First-principles data

- theta-Al2O3 [C2/m], Mg on Al's site next to Mg on Al's site, in its lowest form at each charge: HSE06 (remark: the supercell may bias an open shell's anisotropy; its two charges lie on unlike sites or axes; a charge isn't stable at this strain; not checked against measurements) (+1/0) charge transition level above the VBM at +2% biaxial strain in the (001) plane 0.762 eV